When hexagonal Mn3Fe3BP2 (space group P-62m) is calculated with DFT-PBE, the largest site-resolved magnetic moment is 2.53 μB, the volume magnetization μ_0M is 1.46 T, the abs((N_↑ − N_↓)/(N_↑ + N_↓)) at E_F is 61 % and the ferromagnetic stabilization energy relative to the lowest competing magnetic order is 53 meV per magnetic atom.

When Cr4Sb3AsO16 (space group Immm) is calculated with r2SCAN+U, the largest site-resolved magnetic moment is 2.41 μB, the volume magnetization μ_0M is 0.00 T and the ferromagnetic stabilization energy relative to the lowest competing magnetic order is -13 meV per magnetic atom.